Ti2Cu3Al3 (Pmmm)
functional: r²SCAN-L
average DOS within approximately ±0.4 eV of the Fermi level: 0.721 states/eV per atom

TaMo15 (Pm-3m), W incorporated on the Mo sublattice (site 2 of 4), 1 out of 30
functional: SOGGA
average DOS within approximately ±0.4 eV of the Fermi level: 0.604 states/eV per atom

Ba2CuZn3Sn4 (P-4m2), neutral He interstitial, 30-atom cell
functional: PBEsol
average DOS within approximately ±0.4 eV of the Fermi level: 0.310 states/eV per atom

Rh6B2Sn3Bi2 (P-62m)
functional: HSE06
average DOS within approximately ±0.4 eV of the Fermi level: 0.332 states/eV per atom